compound & space group & case & method & result \\
\hline
Sc$_2$SbTe & P6$_3$/mmc & spin-orbit: if heavy & the Boltzmann equation for a metal (on r²SCAN's electron-phonon coupling, with PBEsol's spin-orbit correction) & phonon-limited resistivity at 300 K 34.37 μΩ cm; phonon-limited resistivity at 300 K along the best direction in r2SCAN, with any correction for spin-orbit coupling 27.13 μΩ cm; ratio of the highest to the lowest resistivity by direction in r2SCAN, with any correction for spin-orbit coupling 2.71; mean free path of electrons at 300 K in r2SCAN, with any correction for spin-orbit coupling 6.1 nm; Drude lifetime of the electrons at 300 K in r2SCAN, with any correction for spin-orbit coupling 14.1 fs; resistivity at 300 K of a square wire 8 nm wide in r2SCAN, with any correction for spin-orbit coupling 41.7 μΩ cm \\
Sc3SiS2 & Immm & spin-orbit: if heavy & phonons alone in r²SCAN, at 300 K & phonon-limited resistivity at 300 K 17.29 μΩ cm; mean free path of electrons at 300 K in r2SCAN, with any correction for spin-orbit coupling 11.1 nm \\